First-principles data

At the DFT (PBEsol) level, AgCuVSO3 (P1) shows an average DOS within approximately ±0.2 eV of the Fermi level of 0.427 states/eV per atom.
According to r2SCAN meta-GGA, Ba₂AuO₄ (I4/mmm) has a heat of formation of -1.83 eV atom⁻¹.
At the HSE06 hybrid DFT level, ordered AlP₀.₂₅As₀.₅Sb₀.₂₅ (P4̄2m) (at the lattice parameters of Ga₄PAs₂Sb) shows a theoretical lowest direct bandgap of 1.247 eV.
At the r2SCAN+D3(BJ)-ATM level, Bi2ScO4F (C2/m) shows a theoretical E_gap of 2.86 eV.
At the PET-OMat-S+D3(BJ) (machine-learned potential) level, ZrSiO₄ (I4₁/amd) (under biaxial strain of -1% in the (110) plane) shows a directionally averaged lattice thermal conductivity κL at room temperature of 20.50 W m-1 K-1, a lattice thermal conductivity perpendicular to the c axis at room temperature of 18.85 W m-1 K-1, a lattice thermal conductivity in the c direction at room temperature of 23.81 W m-1 K-1 and a directionally averaged lattice thermal conductivity at room temperature without isotope scattering of 20.93 W m-1 K-1. As measured, unstrained ZrSiO4 (zircon, I41/amd) has a thermal conductivity of 5.7 W/(m K) (293 K), a thermal conductivity of 0.0401 W/(cm K) (single crystal, in the basal plane, 318.7 K, natural crystal with some impurity) and a thermal conductivity of 4.8 W/(m K) (along c, 298 K).
At the DFT (PBEsol) level, Cr2FeCoAl8 (I4/mmm) (remark: not the ground state) shows a bulk modulus B0 of 138 GPa.
According to DFT (PBEsol), CaTaO3 (P4/mbm) has a heat of formation of -2.93 eV atom⁻¹.
According to HSE06+D3(BJ), CdI2-type ZrTe₂ (uniaxial strain ∥ [11̄00]: +4.5%) has a theoretical E_gap of 0.00 eV.